compound & space group & system & theory & remark & result \\
\hline
tetragonal PuIr$_2$Si$_2$ & P4/nmm & (100) slab, 8.2 Å film & DFT-r2SCAN & not the ground state & net spin moment 1.04 μB/atom \\
orthorhombic Mg$_5$Pt$_6$Al & Immm & point defect Au$_{\mathrm{Pt}}$ (13-fold site), 1 in 12 & rMS-RPBEl & doubtful: it includes the strain energy of another functional's geometry & ΔE$_{sub}$ 0.68 eV \\
tetragonal Ca$_3$Pd$_4$Al$_4$ & I$\bar{4}$2m & neutral point defect V$_{\mathrm{Ca}}$ (site 2 of 2), 33-atom cell & DFT-HSE06 & - & density of states within about 0.4 eV of the Fermi energy 0.411 states/eV per atom \\
trigonal Ta$_3$VCr$_7$Al & P3m1 & neutral point defect v$_{\mathrm{Ta}}$ (next to 1 Al, 12 Cr and 3 Ta), 36-atom cell, from the pure elements & DFT (LDA) & doubtful: it includes the strain energy of another functional's geometry & energy of formation 5.34 eV \\